Computed values

Li2ClI (R-3m), -3.6% equibiaxial strain in (10-10), other strain components zero by PET-MAD-S 1.6 (machine-learned potential) => strain energy 13.77 meV atom⁻¹, average in-plane stress (tensile positive) -3.145 GPa
Sn2Ge5Si (P3m1), shear strain of +3.38% between the [11-20] and [1-100] directions by GFN1-xTB (tight binding) => strain energy 2.078 meV atom⁻¹, shear stress σs 0.685 GPa